First-principles data

Calculations on diffusion of interstitial O in molybdenum phosphide in #187 (direction of lowest diffusivity, approximately isotropic) with RPBE + harmonic transition-state theory on rescaled r2SCAN geometries and vibrations (remark: not checked against measurements) yield a log₁₀ D (D in m²/s) at 100 °C of -34.3, a log₁₀ D (D in m²/s) at 400 °C of -21.5, a log₁₀ D (D in m²/s) at 800 °C of -15.6, an apparent activation energy of the diffusion coefficient at 400 °C of 2.12 eV and a log10 of the diffusion pre-exponential factor D$_0$ (m²/s) at 400 °C of -5.6. With PBEsol + harmonic transition-state theory on rescaled r2SCAN geometries and vibrations, we obtain for diffusion of interstitial C in titanium disilicide in #63 (along the [001] axis of maximum diffusivity) (remark: not checked against measurements; most of the impurity would be trapped at vacancies, so a measured diffusivity would be lower) a log₁₀ D (D in m²/s) at 100 °C of -29.1, a log₁₀ D (D in m²/s) at 400 °C of -18.7, a log₁₀ D (D in m²/s) at 800 °C of -13.9, an apparent activation energy of the diffusion coefficient at 400 °C of 1.73 eV and a log10 of the diffusion pre-exponential factor D$_0$ (m²/s) at 400 °C of -5.8. Calculations on a single S atom inserted into amorphous Ru$_{50}$Ta$_{50}$ (averaged over cells, tunneling neglected) with r2SCAN + harmonic transition-state theory (remark: not checked against measurements; the chain of hops may not join up in DFT; mostly host atoms move at a saddle, so the prefactor is poor; for H in metallic glasses such barriers are mostly above the measured ones; a learned potential made the glass; may be off by several orders of magnitude) yield a log₁₀(D/m² s⁻¹) at 25 °C of -47.4, a log₁₀(D/m² s⁻¹) at 100 °C of -39.3 and a log₁₀(D/m² s⁻¹) at 400 °C of -24.8. With RPBE + harmonic transition-state theory on rescaled r2SCAN geometries and vibrations, we obtain for diffusion of interstitial Ar in Al3 Ni2 in #164 ([001] direction, where diffusivity is lowest) (remark: not checked against measurements; one saddle of the network is mostly a move of host atoms, with an assumed prefactor; most of the impurity would be trapped at vacancies, so a measured diffusivity would be lower; reaching this path from the most stable site may cost more) a log₁₀ D (D in m²/s) at 100 °C of -43.0, a log₁₀ D (D in m²/s) at 400 °C of -26.2, a log₁₀ D (D in m²/s) at 800 °C of -18.5, an apparent activation energy of the diffusion coefficient at 400 °C of 2.78 eV and a log10 of the diffusion pre-exponential factor D$_0$ (m²/s) at 400 °C of -5.4. With r2SCAN+rVV10 + harmonic transition-state theory on rescaled r2SCAN geometries and vibrations, we obtain for diffusion of interstitial He in trimolybdenum silicide in #223 (remark: not checked against measurements; most of the impurity would be trapped at vacancies, so a measured diffusivity would be lower) a log₁₀ D (D in m²/s) at 100 °C of -10.2, a log₁₀ D (D in m²/s) at 400 °C of -8.6, a log₁₀ D (D in m²/s) at 800 °C of -7.9, an apparent activation energy of the diffusion coefficient at 400 °C of 0.26 eV and a log10 of the diffusion pre-exponential factor D$_0$ (m²/s) at 400 °C of -6.6. With r2SCAN + harmonic transition-state theory, we obtain for an extra O atom in amorphous W39Si23N38 (mean over cells, no tunneling) (remark: not checked against measurements; a most stable site has a host atom moved to another place, and a lower one may have been missed; a site's energy may be too low, if the glass itself settled; a cell of the glass isn't fully settled; the settled glass's own saddles weren't calculated, which makes the barrier unsure; a lower path may have been missed; for H in metallic glasses such barriers are mostly above the measured ones; a learned potential made the glass; may be off by several orders of magnitude) a log₁₀(D/m² s⁻¹) at 25 °C of -63.4, a log₁₀(D/m² s⁻¹) at 100 °C of -52.0 and a log₁₀(D/m² s⁻¹) at 400 °C of -31.7. With r2SCAN + harmonic transition-state theory, we obtain for F migration by the interstitial mechanism in VSi2 in P6222 (in the fastest direction, along [001]) (remark: not checked against measurements; most of the impurity would be trapped at vacancies, so a measured diffusivity would be lower; reaching this path from the most stable site may cost more) a log₁₀ D (D in m²/s) at 100 °C of -13.8, a log₁₀ D (D in m²/s) at 400 °C of -10.4, a log₁₀ D (D in m²/s) at 800 °C of -8.9, an apparent activation energy of the diffusion coefficient at 400 °C of 0.55 eV and a log10 of the diffusion pre-exponential factor D$_0$ (m²/s) at 400 °C of -6.3. With r2SCAN + harmonic transition-state theory, we obtain for diffusion of interstitial I in rhodium aluminide in #221 (remark: not checked against measurements; the small cell strains the interstitial, raising its energy; the small cell strains the saddle, raising its energy; most of the impurity would be trapped at vacancies, so a measured diffusivity would be lower) a log₁₀ D (D in m²/s) at 100 °C of -17.0, a log₁₀ D (D in m²/s) at 400 °C of -12.6, a log₁₀ D (D in m²/s) at 800 °C of -10.6, an apparent activation energy of the diffusion coefficient at 400 °C of 0.73 eV and a log10 of the diffusion pre-exponential factor D$_0$ (m²/s) at 400 °C of -7.2. Calculations on a single S atom inserted into amorphous Ti$_{42}$Si$_8$N$_{50}$ (averaged over cells, tunneling neglected) with r2SCAN + harmonic transition-state theory (remark: not checked against measurements; the glass itself settled at a site, which makes this unsure; a most stable site has a host atom moved to another place, and a lower one may have been missed; mostly host atoms move at a saddle, so the prefactor is poor; a cell of the glass isn't fully settled; the settled glass's own saddles weren't calculated, which makes the barrier unsure; a site's energy may be too low, if the glass itself settled; for H in metallic glasses such barriers are mostly above the measured ones; a learned potential made the glass; may be off by several orders of magnitude) yield a log₁₀(D/m² s⁻¹) at 25 °C of -71.3, a log₁₀(D/m² s⁻¹) at 100 °C of -58.3 and a log₁₀(D/m² s⁻¹) at 400 °C of -35.3. Calculations on diffusion of interstitial S in tantalum nitride in #189 (S on the N site with that N atom displaced, slowest direction, in the (001) plane) with r2SCAN+rVV10 + harmonic transition-state theory on rescaled r2SCAN geometries and vibrations (remark: not checked against measurements; the small cell strains the interstitial, raising its energy; the small cell strains the saddle, raising its energy; one saddle of the network is mostly a move of host atoms, with an assumed prefactor; a lower path may have been missed; most of the impurity would be trapped at vacancies, so a measured diffusivity would be lower) yield a log₁₀ D (D in m²/s) at 100 °C of -79.5, a log₁₀ D (D in m²/s) at 400 °C of -47.0, a log₁₀ D (D in m²/s) at 800 °C of -31.9, an apparent activation energy of the diffusion coefficient at 400 °C of 5.40 eV and a log10 of the diffusion pre-exponential factor D$_0$ (m²/s) at 400 °C of -6.5. With r2SCAN + harmonic transition-state theory, we obtain for diffusion of interstitial S in ditantalum nitride in #162 (S on the N site with that atom kicked out in the ground state, along the fastest diffusion direction, in the (001) plane) (remark: not checked against measurements; the lowest interstitial has a host atom off its site, which may take a high barrier to reach; in the undisturbed crystal it would dissolve less, bind to vacancies more strongly and perhaps move faster; one saddle of the network is mostly a move of host atoms, with an assumed prefactor; most of the impurity would be trapped at vacancies, so a measured diffusivity would be lower; reaching this path from the most stable site may cost more) a log₁₀ D (D in m²/s) at 100 °C of -29.5, a log₁₀ D (D in m²/s) at 400 °C of -19.1, a log₁₀ D (D in m²/s) at 800 °C of -14.4, an apparent activation energy of the diffusion coefficient at 400 °C of 1.71 eV and a log10 of the diffusion pre-exponential factor D$_0$ (m²/s) at 400 °C of -6.4. Calculations on N migration by the interstitial mechanism in Mo2C in Pbcn (at rest N takes a site of C and pushes that atom out, in the slowest direction, along [100]) with PBEsol + harmonic transition-state theory on rescaled r2SCAN geometries and vibrations (remark: not checked against measurements; the lowest interstitial has a host atom off its site, which may take a high barrier to reach; in the undisturbed crystal it would dissolve less, bind to vacancies more strongly and perhaps move faster; one saddle of the network is mostly a move of host atoms, with an assumed prefactor; most of the impurity would be trapped at vacancies, so a measured diffusivity would be lower; reaching this path from the most stable site may cost more) yield a log₁₀ D (D in m²/s) at 100 °C of -45.1, a log₁₀ D (D in m²/s) at 400 °C of -28.1, a log₁₀ D (D in m²/s) at 800 °C of -20.2, an apparent activation energy of the diffusion coefficient at 400 °C of 2.82 eV and a log10 of the diffusion pre-exponential factor D$_0$ (m²/s) at 400 °C of -7.0.